Computed values

We ran CCSD(T)//ωB97X-D3(BJ) on gaseous GaMe3(CO) (name: carbonyltrimethylgallium) (remark: not checked against measurements) and found that its vertical ionization potential is 9.43 eV, its IP_ad is 8.43 eV, its adiabatic electron affinity is 0.34 eV and its anion VDE is 1.25 eV.